First-principles data

Compound, Space group, System, Theory, Remark, Result
HfPt2Se6, C2/m, -, HSE06+D3(BJ), -, computed electronic band gap 1.04 eV
Cu2 In1 Sn1, Pmc21, -, PET-OMat-S (machine-learned potential), -, bulk modulus B_0 73 GPa
Cd4ZnSe5, I-4, -, MACE-MPA-0 (machine-learned potential), -, ΔH_f -0.65 eV per atom
CrHgO2, R-3m, spins up-down-up-down, HSE06 hybrid DFT, -, net magnetic moment μ 0.02 μ_B/atom
Nb5WC3N3, P3m1, -, PET-OMAD-S (machine-learned potential), without LO-TO splitting, highest phonon wavenumber at q = 0 (without LO–TO splitting) 703 1/cm
C4H6O2Te2, P-1, -, DFT (PBEsol), doubtful, electron effective mass 2.27 m0
Ca1 O1, P63/mmc, -, r2SCAN+SOC, -, hole eff. mass (directional harmonic avg.) 0.858 m0
orthorhombic SiS2, Ibam, +2% uniaxial strain along [001], HSE06+D3, -, computed electronic band gap 4.10 eV